Calculated properties

scalar-relativistic ωB97M-V run on an isolated pair of neutral Cd and Pt atoms, lowest electronic state found, classical scattering by the repulsive part of the potential, by centre-of-mass energy (remark: not checked against measurements) finished: σMT(E = 100 eV) = 5.58 Å², σMT(E = 300 eV) = 3.65 Å², σMT(E = 1000 eV) = 2.11 Å², σMT(E = 3000 eV) = 1.19 Å²
DD-PBE0 run on interstitial H in amorphous In-Ga-Zn oxide (In:Ga:Zn = 3:2:1), mean over sites (remark: a learned potential made the glass; not checked against measurements; some of its traps are shallow in r2SCAN, and may ionise in a larger cell) finished: (+/-) transition level below the conduction band = -0.43 eV, EC − ε(+1/-1) after any downhill hop in each charge state = -0.43 eV
harmonic transition-state theory on RPBE//rev-vdW-DF2 run on O–Si bond scission of SiO* to O* + Si* over W(110) finished: log10(k1/s⁻¹), forward step, T = 200 °C = 11.7, log10(k1/s⁻¹), forward step, T = 300 °C = 11.9, log10(k1/s⁻¹), forward step, T = 400 °C = 12.1, log10 of the reverse rate constant in s⁻¹ at 300 °C, per site at unit coverages = 3.0, log10 of the probability of reaction per surface impingement from the gas at 300 °C = 0.0
ωB97M-V/SMD//B3LYP-D4 run on aqueous oxidation of the Si-Si bond of SiH(OH)-SiH2 in the ring SiH(OH)(SiH2)3 (a cluster model of amorphous silicon) by peracetic acid, multistep oxidation in 1 M etchant with 3 extra explicit solvent waters (remark: this method missed its lab check) finished: electronic energy change on forming the reactant complex from the isolated reactants = -37.9 kJ mol⁻¹, electronic energy of the first transition structure (Si–O formation accompanied by H transfer) measured from the reactants at infinite separation = 10.1 kJ mol⁻¹, electronic energy ΔE of the addition intermediate referenced to the free reactants = -2.8 kJ mol⁻¹, electronic energy of the second transition state relative to the separated reactants (Si-O forms, Si-Si breaks and O-O breaks) = 8.5 kJ/mol, Eel(product complex) − Eel(separated reactants) = -604.6 kJ mol⁻¹
detailed balance with unit sticking on optB88-vdW//rev-vdW-DF2 run on adsorbed MoOBr on Mo(321) (remark: the same calculation in rev-vdW-DF2 missed its lab check on binding energies; some starts fell apart, so it may be short-lived) finished: log10 of the desorption rate constant in s⁻¹ at 200 °C = -54.3, log10 of the desorption rate constant in s⁻¹ at 300 °C = -41.6, log10 of the desorption rate constant in s⁻¹ at 400 °C = -32.7
ωB97M-V/SMD//B3LYP-D4 run on the aqueous cleavage of the Ge-H bond of GeH(GeH3)2-H (a cluster model of germanium) by F⁻, 4 further explicit waters, etchant at 1 mol/L, direct path with no adduct (remark: this method missed its lab check; the change with temperature is unreliable; ωB97M-V's barriers for Ge and SiGe are far above those from measured etch rates) finished: largest free energy barrier at 80 °C measured from the reactants or any preceding minimum = 181.1 kJ mol⁻¹, log10 of the reaction rate per bond in 1/s from the Eyring equation at 80 °C with 1 M etchant = -13.9
LC-ωPBE-D3(BJ)/SMD//B3LYP-D4 run on Y–O bond cleavage in YCl₂(H₂O)-OY(OH)₂(H₂O) (a cluster model of Y₂O₃) by HF in aqueous solution, 3 added explicit waters, c(etchant) = 1 mol/L, via initial addition of the new group to the metal (remark: this method missed its lab check; includes the metal's uptake of water; the metal may hold too few waters; forms with a further bridge, which can be much lower, were left out) finished: Gibbs free energy change from the separated reactants to the product complex at 25 °C = -93.4 kJ mol⁻¹
ωB97M-V//ωB97X-D3(BJ) run on the gas-phase dissociation Pt(MeCp)Me⁺ → Pt(MeCp)⁺ + CH3 (remark: not checked against measurements) finished: D(0 K) = 2.76 eV
r2SCAN+rVV10//rev-vdW-DF2 run on hydrogen loss from adsorbed SiH₂Br₂ (SiH₂Br₂* → SiHBr₂* + H*) on the Si/Ti-terminated C54-TiSi₂(131) slab with bulk axes a < b < c (remark: the same calculation in rev-vdW-DF2 missed its lab check; an adsorbate has partly split; the barrier may be too low, as DFT didn't follow the whole path; it probably has a faster way to split) finished: Ea from the adsorbed reactant = 0.39 eV
HSE06 run on 3C-silicon carbide, Fe_{C} defect (remark: this method missed its lab check) finished: highest stable defect charge state = 3 e, lowest thermodynamically stable charge state = 0.00 e
r2SCAN with HSE06 band edges run on indium gallium zinc oxide (ZnInGaO₄) in #160, As_{Ga} defect, under the most favourable growth conditions for the dopant, Δμ_As = -1.03 eV and Δμ_Ga = -3.02 eV relative to the elemental phases (remark: not checked against measurements) finished: E_form at the VBM (q = +2) = -3.13 eV, formation energy with the Fermi level at midgap = -0.10 eV
r²SCAN run on amorphous oxide with a metal composition of In:Ga:Zn = 2:2:1, O atom (bonded to 2 In and 1 Ga at 1.83 to 2.15 Å), undefected host, quenched structure no. 4 (remark: such values missed their lab check; a learned potential made the glass) finished: NQCC C_Q for ¹⁷O = -4.63 MHz, asymmetry ηQ of the quadrupole coupling tensor = 0.88
r2SCAN-D4//PBE0-D3(BJ) run on gas-phase reaction Ga(NEtMe)3 + NH3 → Ga(NH2)(NEtMe)2 + HNEtMe (remark: not checked against measurements) finished: ΔH_298K for the reaction = -4.3 kJ mol⁻¹
LDA on r2SCAN+rVV10 geometries run on short-circuited CoAl(001)/Al₀.₆₇Sc₀.₃₃N(0001)/CoAl(001) capacitor with a wurtzite film and Co-terminated electrodes, 8-cation-plane alloy film, zigzag-chain minority-cation order, CsCl-type CoAl strained to match, abrupt contacts, single-domain state (remark: the same calculation in HSE06 missed its lab check; sensitive to spin; a band edge may be pinned at the Fermi level) finished: electron Schottky barrier height with polarization pointing away from the interface = 1.31 eV, n-type SBH (polarization into the interface) = 0.28 eV, p-type Schottky barrier with polarisation pointing away from the interface = 1.15 eV, p-type Schottky barrier with polarisation pointing towards the interface = 2.18 eV
r2SCAN on HSE06 geometries run on α-Al2O3 in R-3c, C on O's site next to N on O's site, charge +2, spin 1/2, about C1 symmetry, nucleus: Al with 5 O at 1.86 to 2.00 Å and 1 N at 1.96 Å, 2.86 Å from the atom with the most spin (remark: the isotropic part lacks core polarization) finished: isotropic hyperfine parameter a for ²⁷Al = 29.3 MHz, ²⁷Al anisotropic hyperfine constant b (A∥ = a + 2b) = 2.31 MHz
transition-state theory on optB88-vdW//r2SCAN+rVV10 run on bare TiN(100), reaction [C4H9S]* + MoOF4 → F* + [C4H9S]MoOF3* at a full inhibitor layer of butanethiol (bound by BuSH → C4H9S* + ½ H2; 5.6 per nm²), 1.78 nm² cell, gas at 10 Pa (remark: not checked against measurements; from a constrained structure, not a true saddle; its electronic state is in doubt; the adsorbed precursor is ionized, so this holds only at about one per cell; the reference layer relaxed to a lower form; the top may be a constrained point on the way into the layer; with estimated vibrations) finished: Arrhenius activation energy for reaction from the adsorbed state (400 °C) = 1.39 eV, lg(k/s⁻¹) for the reaction starting from the adsorbed state, 400 °C = 1.8, base-10 logarithm of the per-site forward rate in s⁻¹ at 400 °C, assuming no reverse reaction = -5.5
harmonic transition-state theory on optB88-vdW//rev-vdW-DF2 run on RhCl(PF₃)₂(a) + BH₂(a) → Rh(PF₃)₂(a) + BH₂Cl(a) on a Rh(211) surface (remark: the same calculation in rev-vdW-DF2 missed its lab check on barriers; a bond is so stretched that an adsorbate may be little more than its pieces; the barrier may be far too high, as the path may not begin at the reactant's lowest pose; the path may not begin at the reactant's pose; only an estimate, as no saddle converged; further bonds break past the saddle) finished: log10 k_fwd (s⁻¹ per site, unit coverages) at 200 °C = 4.4, log10 k_fwd (s⁻¹ per site, unit coverages) at 300 °C = 5.7, log10 k_fwd (s⁻¹ per site, unit coverages) at 400 °C = 6.7
LDA run on scandium-doped wurtzite AlN, 25% of cation sites, column-ordered along the c direction, σ = 0, Al₃₆Sc₁₂N₄₈ supercell, monodomain finished: d33 = 16.7 pm/V, d31 = -6.2 pm/V, d15 = -3.0 pm/V, thin-film piezoelectric coefficient d33,f along c, substrate-clamped = 9.91 pm/V
r2SCAN on r2SCAN+rVV10 geometries run on amorphous SiOCN with 11% H (modelled as Si40O40N18C10H14), one Ar atom, at one cell's bottleneck, in a ring of 7 Si, 2 N and 5 O atoms, centred 1.81 Å from the nearest atom of the undisturbed glass, closest contact Ar to O 2.50 Å (remark: not checked against measurements; the glass is a bond-switching model) finished: ETS − E_gas for permeation (TS: highest point of the easiest path through the glass, gas: free-gas reference state) = 2.89 eV, migration barrier from the lowest-energy site to the highest saddle point on the most favorable path through the glass = 2.98 eV
r2SCAN+rVV10 run on α-cristobalite SiO2(101) with 4.9 single silanols per nm², Si atom (bonded to 2 Cl, and to O of the surface) of intact adsorbed SiCl2, coverage 0.61 per nm² (remark: at best metastable, as a reacted form is lower) finished: smallest bonded Si–Cl distance = 2.15 Å, length of the longest silicon–chlorine bond = 2.17 Å, Si–O(surf) bond length = 1.99 Å, Δz above the uppermost heavy atom of the adsorbate-free surface = 1.9 Å
HISS run on a regular Zr-O bond near the interface of amorphous ZrO2 on amorphous SiO2, 2.1 Å into the amorphous ZrO2 from interface 1, total charge 0, reaction: Zr-O + H2O → Zr-OH + H-O (remark: one path at one site in one model; the bonds that change differ from those named; an end point may not be fully relaxed; may include a change elsewhere in the stack; the path dips below its end; not checked against measurements) finished: energy change from the isolated neutral site and gaseous H₂O to the final state = 1.15 eV
rev-vdW-DF2//r2SCAN+rVV10 run on SOCl2 adsorbed on Si0.5Ge0.5(100)-(2×1), with one H on each dimer atom, coverage 0.82 per nm², reacted: split into SOCl (on Si) and Cl (on Ge), 1 S-Cl bond opened (remark: not checked against measurements; one random arrangement of the alloy; other products may be lower) finished: reactive adsorption energy relative to the gas-phase molecule (negative = exothermic) = -1.51 eV
r2SCAN+rVV10 run on uncovered (111) face of platinum, surface Pt atom (bonded to 9 Pt, and to Mo of the adsorbate; level with the adsorbate-free surface's top heavy atom; one of 2 alike) beside the adsorbed product of the step MoO2Cl* → MoO2* + Cl* (earlier: MoO2Cl2 dissociates at its bond to Cl), areal coverage of 0.94 per square nanometer (remark: the program warned about the relaxation's electronic state; the product may have lower forms) finished: minimum Pt–Pt bond length = 2.71 Å, maximum bond distance r_max(Pt–Pt) = 2.85 Å, surface–adsorbate Pt–Mo bond length = 3.18 Å
rev-vdW-DF2 run on HfI3 in P63/mcm (remark: has imaginary modes) finished: maximum phonon frequency without LO-TO splitting = 167 cm⁻¹, E_ZPE = 0.016 eV atom⁻¹, phonon entropy at 298 K per mole of formula units = 201.3 J/(mol K)